Simulation summary

Fe2O3 [C2/m] / HSE / E_f -1.73 eV atom⁻¹; vs observed: Fe2O3 (R-3c): formation enthalpy -824.2 kJ/mol
triclinic Gd3CuO6 [P-1], (110) facet / r²SCAN / valence band maximum below the vacuum level 5.89 eV
orthorhombic ScTiRu4Al4 [Cmmm] / r²SCAN / bulk modulus B0 184 GPa
cubic Mg2Sn3Se6S2 [P2_13] / r²SCAN+rVV10 / volume 25.0 Å³/atom
monoclinic BiMg3Al5Te9 [Pm] / r²SCAN+rVV10 / bulk modulus B0 30 GPa
ThTaMoO6 [Pna21] / r²SCAN+U+rVV10 / magnetic moment 0.00 Bohr magnetons per atom
tetragonal BaCa4Pt2In [I4/mcm] / r²SCAN / magnetic moment 0.00 Bohr magnetons per atom
triclinic Ca18Mg5PtO24 [P-1], compare: mixture / RPBE against the same mixture relaxed again / RPBE reaction energy for formation from the competing phases 99 meV/atom
tetragonal ordered In0.5Al0.5Te [I4/mcm], (110) facet / r²SCAN+rVV10 / valence band maximum below the vacuum level 4.53 eV
monoclinic PbCd2HfO6 [P2_1/c] / r²SCAN / energy relative to competing phases 41 meV/atom
monoclinic CuZn6AlTe2S6 [Cm] / r²SCAN / mass density 4.52 g/cc / E_coh per atom 3.21 eV atom⁻¹
orthorhombic TlYO3 [Ibca], neutral O vacancy, oxygen-rich environment / HSE / defect formation enthalpy ΔHf 2.66 eV
tetragonal Hf2NbOs4Ga [P4/mmm] / r²SCAN / E_f -0.50 eV atom⁻¹
tetragonal TaGeSb [P4/nmm] / r²SCAN / modulus of elasticity in shear 90 GPa / E 221 GPa
triclinic KSc17Se25 [P1] / r²SCAN / mass density 4.49 g/cc / energy relative to competing phases 54 meV/atom / E_coh per atom 4.99 eV atom⁻¹ / D(EF) 0.24 per eV per atom
trigonal PbCd7Cl12F6 [P312] / G0W0 from r²SCAN / calculated QP gap at the G0W0 level 4.05 eV
orthorhombic Sr2BN2F [Pnma] / HSE / calculated direct band gap 3.64 eV
hexagonal Cu5S3 [P6_3/mmc], (0001) facet / the study of adsorption in HSE06+D4 (starting from r²SCAN's structures) / energy change on hydrogen adsorption using the HSE06 hybrid functional with Grimme's D4 dispersion -0.30 eV
hexagonal Sr2Y3Pd9P7 [P-6] / r²SCAN+rVV10 / bulk modulus B0 129 GPa
hexagonal V10Ge5C6 [P-6m2] / r²SCAN / magnetic moment 0.00 Bohr magnetons per atom
orthorhombic TiWN3 [Cmcm] / GGA-PBEsol / mass density 9.13 g/cc / energy relative to competing phases 144 meV/atom / D(EF) 0.38 per eV per atom
brannerite-type MnV2O6 / r²SCAN+U / bulk modulus B0 80 GPa
rhombohedral Ti6Ru6OsAl [R-3m], (10-11) facet / r²SCAN / E_vac − EF 3.87 eV
tetragonal AgGaSiS4 [I-4] / r²SCAN / mass density 3.68 g/cc / energy relative to competing phases 6 meV/atom / E_coh per atom 3.85 eV atom⁻¹
tetragonal NiGe2O6 [P4_2/mnm] / r²SCAN / volume 9.1 Å³/atom
rhombohedral NaRhSeS [R3m], (11-20) facet / r²SCAN+rVV10 / γ_surf 1.15 J/m²
cubic Mo3As [Pm-3n], (211) facet / r²SCAN / E_vac − EF 4.07 eV
orthorhombic Ga3Al4SbAs6 [Imm2], interstitial H atom / the study of a defect (r²SCAN, against HSE06's band edges) / defect formation energy at mid-gap under the most favorable growth conditions 1.55 eV
monoclinic Sc3Hf4N8 [C2/m] / r²SCAN / magnetic moment 0.00 Bohr magnetons per atom
NaRhSi [Pnma] / r²SCAN / volume 16.3 Å³/atom
YScCu2 [Fm-3m], (110) surface / r²SCAN / γ_surf 1.22 J/m²
hexagonal Hf14Ge3N12 [P-6m2] / r²SCAN / mass density 12.81 g/cc / D(EF) 0.252 per eV per atom